{"compound": "Mg2Zn3O5", "space_group": "Imm2", "system": "+3.6% biaxial strain in the (010) plane, other dimensions held", "method": "MACE-MPA-0 (machine-learned potential)", "energy relative to the unstrained cell [meV/atom]": 25.78, "mean in-plane stress, positive in tension [GPa]": 8.469}